Simulation summary

Al3Ga2IrSc3 in P-62m, no. 189; r²SCAN; mean Bader basin volume (Sc): 11.6 Å³; mean Bader basin volume (Ir): 37.0 Å³; mean Bader basin volume (Ga): 28.8 Å³; mean Bader basin volume (Al): 9.5 Å³
V4BC2 in Cmcm; r²SCAN; mean Bader basin volume (V): 8.8 Å³; mean Bader basin volume (B): 12.5 Å³; mean Bader basin volume (C): 10.4 Å³
Ba2ZnGa2 in C2/m; r²SCAN; mean Bader basin volume (Ba): 30.6 Å³; mean Bader basin volume (Zn): 23.6 Å³; mean Bader basin volume (Ga): 31.3 Å³
Na3Er2SbTe6 in C2/m; r²SCAN+rVV10; mean Bader basin volume (Na): 10.1 Å³; mean Bader basin volume (Er): 17.0 Å³; mean Bader basin volume (Sb): 24.3 Å³; mean Bader basin volume (Te): 46.7 Å³
AgBr6CsSe in P312, no. 149; r²SCAN+rVV10; mean Bader basin volume (Cs): 39.7 Å³; mean Bader basin volume (Ag): 19.9 Å³; mean Bader basin volume (Se): 15.9 Å³; mean Bader basin volume (Br): 37.9 Å³
Mg8CuIn2 in Immm; r²SCAN; mean Bader basin volume (Mg): 9.0 Å³; mean Bader basin volume (Cu): 52.5 Å³; mean Bader basin volume (In): 55.3 Å³
Ba4GaGe3 in Pmm2, no. 25; r²SCAN; mean Bader basin volume (Ba): 31.9 Å³; mean Bader basin volume (Ga): 34.3 Å³; mean Bader basin volume (Ge): 35.9 Å³
AuC2PTi4 in P-6m2, no. 187; r²SCAN; mean Bader basin volume (Ti): 9.0 Å³; mean Bader basin volume (Au): 24.2 Å³; mean Bader basin volume (C): 13.4 Å³; mean Bader basin volume (P): 18.9 Å³
F3Ni in C2, no. 5; r²SCAN+U; mean Bader basin volume (Ni): 7.3 Å³; mean Bader basin volume (F): 12.5 Å³
AlY5 in P4/mmm, no. 123; r²SCAN; mean Bader basin volume (Y): 28.7 Å³; mean Bader basin volume (Al): 34.6 Å³
CaMnRhGe2 in I-4m2; r²SCAN; mean Bader basin volume (Ca): 13.5 Å³; mean Bader basin volume (Mn): 13.3 Å³; mean Bader basin volume (Rh): 21.1 Å³; mean Bader basin volume (Ge): 21.1 Å³
EuPd2Sb2 in P4/nmm, no. 129; r²SCAN; mean Bader basin volume (Eu): 21.1 Å³; mean Bader basin volume (Pd): 21.7 Å³; mean Bader basin volume (Sb): 25.1 Å³
KMnP in P4/nmm, no. 129; r²SCAN+rVV10; mean Bader basin volume (K): 21.7 Å³; mean Bader basin volume (Mn): 13.5 Å³; mean Bader basin volume (P): 31.7 Å³
Mg7Pd4Sr3 in C2/m, no. 12; r²SCAN; mean Bader basin volume (Sr): 20.5 Å³; mean Bader basin volume (Mg): 11.5 Å³; mean Bader basin volume (Pd): 46.6 Å³
InIrSc2 in P4/mmm, no. 123; r²SCAN; mean Bader basin volume (Sc): 11.3 Å³; mean Bader basin volume (Ir): 26.1 Å³; mean Bader basin volume (In): 29.6 Å³
Hf2Rh3Sn2 in R3m, no. 160; r²SCAN; mean Bader basin volume (Hf): 13.9 Å³; mean Bader basin volume (Rh): 20.1 Å³; mean Bader basin volume (Sn): 20.3 Å³
AuFO2 in C2221, no. 20; r²SCAN+rVV10; mean Bader basin volume (Au): 19.1 Å³; mean Bader basin volume (O): 11.1 Å³; mean Bader basin volume (F): 12.5 Å³
AcBaMnN4 in P21/m, no. 11; r²SCAN; mean Bader basin volume (Ba): 26.1 Å³; mean Bader basin volume (Mn): 7.5 Å³; mean Bader basin volume (Ac): 22.0 Å³; mean Bader basin volume (N): 17.1 Å³
NiPdZn4 in C2/m, no. 12; r²SCAN; mean Bader basin volume (Ni): 12.8 Å³; mean Bader basin volume (Pd): 17.1 Å³; mean Bader basin volume (Zn): 12.2 Å³
Ag7NbS6 in Pc; r²SCAN; mean Bader basin volume (Ag): 19.9 Å³; mean Bader basin volume (Nb): 13.0 Å³; mean Bader basin volume (S): 24.2 Å³
TaNi14Zn in P4/mmm; r²SCAN; mean Bader basin volume (Ta): 12.3 Å³; mean Bader basin volume (Ni): 11.0 Å³; mean Bader basin volume (Zn): 10.4 Å³
Al3FeHfRh2Zr2 in Amm2, no. 38; r²SCAN; mean Bader basin volume (Hf): 14.1 Å³; mean Bader basin volume (Zr): 14.1 Å³; mean Bader basin volume (Fe): 24.4 Å³; mean Bader basin volume (Rh): 25.7 Å³; mean Bader basin volume (Al): 10.8 Å³
FeGa2Rh3 in P-3m1, no. 164; r²SCAN; mean Bader basin volume (Fe): 10.0 Å³; mean Bader basin volume (Rh): 16.3 Å³; mean Bader basin volume (Ga): 10.9 Å³
CoO3Zn in C2/c, no. 15; r²SCAN+U; mean Bader basin volume (Zn): 10.0 Å³; mean Bader basin volume (Co): 6.7 Å³; mean Bader basin volume (O): 11.1 Å³